First-principles data

[r²SCAN+rVV10] monoclinic Cr2Sn2S5 [#12]: volume = 22.9 Å³ per atom
[r²SCAN] tetragonal YNiC2 [#129]: volume = 11.5 Å³ per atom
[r²SCAN+rVV10] monoclinic HfNb2O7 [#14]: volume = 11.8 Å³ per atom
[r²SCAN] orthorhombic Ba3O2(O2) [#63]: volume = 19.1 Å³ per atom